First-principles data

At the r2SCAN level, TiN (Fm-3m) (in shear on (110) along [001], other stresses relaxed) (remark: past the first instability in r2SCAN) shows a length of the most stretched Ti–N bond at 31.5% shear strain of 2.184 Å, a length of the most stretched Ti–N bond at 35% shear strain of 2.209 Å, a length of the most stretched Ti–N bond at 38.5% shear strain of 2.248 Å, a length of the most stretched Ti–N bond at 42% shear strain of 2.310 Å and a length of the most stretched Ti–N bond at 45.5% shear strain of 2.363 Å.